Calculated properties

At the r2SCAN meta-GGA level, the Mn-C pair (Mn on Cu's site and interstitial C) in Cu (Fm-3m) (108-site supercell, 4.05 Å apart, sharing 1 host neighbour, C beside 6 Cu) shows a shortest C-Cu distance of 1.90 Å.